monoclinic Sr₂Ba₂AsSe₂I in P2/m, #10 | GGA-PBEsol | harmonic average of the effective mass of holes over crystal directions 0.418 m_0 | VRH shear modulus G 20.83 GPa | Young's modulus E in the Hill approximation 52.47 GPa | max. Γ phonon freq. (computed cell) 146.8 1/cm | energy relative to the composition-weighted average of Ba₄AsSe₂I and Sr₄AsSe₂I in their P2/m forms 19.84 meV per atom | Poisson's ratio (Voigt–Reuss–Hill average) 0.260
trigonal B₃N₂Sb in P3m1, #156 | MACE-MPA-0 (machine-learned potential) | cell volume per atom 10.2 A^3/atom
hcp Li | GGA-PBEsol | density of electronic states g(E) within roughly 0.4 eV on either side of the Fermi level 0.469 states/eV per atom | max. Γ phonon freq. (computed cell) 328.9 1/cm
Pd3Ga in Pm-3m | AM05 | cell volume per atom 14.4 A^3/atom
cubic AlCuNiTa in F4̄3m, #216 | DFT-LDA | c44 94.76 GPa | Poisson's ratio (Voigt–Reuss–Hill average) 0.367 | aggregate compressional wave velocity VP 5.210 km/s | speed of sound (shear waves, polycrystal) 2.390 km/s | θD from the mean sound velocity 340.8 K
LiNbO3-type ZnSnO3 in R3c, +3% biaxial strain in the (11-20) plane, other dimensions held | Hartree-Fock | theoretical smallest direct gap 11.49 eV; vs measured: unstrained ZnSnO3 (R3c): band gap = 3.4 eV
rhombohedral ordered Sn₀.₂₅Si₀.₇₅ in R3m, #160, (0001) biaxial strain, ε = -0.8% | GW (G0W0@HSE06) | theoretical smallest direct gap 1.258 eV
trigonal RhSrO₆I in P312, #149 | BLYP | c13 43.57 GPa | c33 90.70 GPa | c44 35.21 GPa | Poisson's ratio (Voigt–Reuss–Hill average) 0.283 | aggregate compressional wave velocity VP 5.164 km/s | speed of sound (shear waves, polycrystal) 2.839 km/s
rhombohedral CoV₃Hf₂ in R3̄m, #166 | MACE-MPA-0 (machine-learned potential) | E_form -0.16 eV atom⁻¹
tetragonal IrZn₃ in I4/mmm, #139 | r2SCAN meta-GGA | ab-plane ρ × λ 12.62 10⁻¹⁶ Ω m² | (ρλ)_c 11.63 10⁻¹⁶ Ω m²
MgSbO2F in P21/m, +2% uniaxial strain along [001] | DFT-LDA | strain-induced change in total energy 1.356 meV per atom | uniaxial stress (tension positive) 1.805 GPa
tetragonal CuBa₂LiO₄ in P4/mmm, #123 | r2SCAN meta-GGA | theoretical bandgap energy 0.66 eV
tetragonal InIr₃V₂ in P4/mmm, #123 | r2SCAN meta-GGA | unit cell dimension a 2.835 Å | unit-cell edge length c 10.97 Å | density 14.94 g/cm3 | mean NN distance 2.642 Å | average bond length from In to its 12 closest atoms 2.873 Å
orthorhombic AgNa₂F₃ in Immm, #71 | r2SCAN meta-GGA | minimum optical phonon frequency ω_min at the Γ point (imaginary modes negative) 77.68 1/cm | relative permittivity εr (electronic contribution, averaged over directions) 2.395 | long-wavelength refractive index n∞ averaged over polarisation directions 1.548
orthorhombic NiMo in Pmma, #51 | GGA-PBEsol | density of electronic states g(E) within roughly 0.2 eV on either side of the Fermi level 0.894 states/eV per atom
Ta2WB6 in R-3m | HISS | theoretical bandgap energy 0.00 eV
tetragonal ordered Hf₁.₅Ti₀.₅Pd in P4mm, #99, (001) biaxial strain, ε = -1.6% | r2SCAN meta-GGA | minimum optical phonon frequency ω_min at the Γ point (imaginary modes negative) 61.79 1/cm
cubic GaNi₂Nb in Fm3̄m, #225, with the lattice vectors of VNi₂Ga | PET-OMat-S (machine-learned potential) | minimum optical phonon frequency ω_min at the Γ point (imaginary modes negative) 170.8 1/cm
Mg2B in P-3m1 | DFT-LDA | E_form 0.00 eV atom⁻¹
trigonal ZrHfSe₂Te₂ in P3̄m1, #164 | DFT-LDA | density of electronic states g(E) within roughly 0.2 eV on either side of the Fermi level 0.258 states/eV per atom
La6IrO12 in R-3 | r2SCAN meta-GGA | maximum atom-resolved spin moment 1.399 μB
hexagonal Tl₃AsO₄ in P6₃, #173 | GGA-PBEsol | cell volume per atom 21.0 A^3/atom
IrRh2Zn in I-4m2 | HSE06 hybrid DFT | cell volume per atom 13.6 A^3/atom
trigonal Zn₂MgSb₂ in P3̄m1, #164 | r2SCAN meta-GGA | E_form -0.19 eV atom⁻¹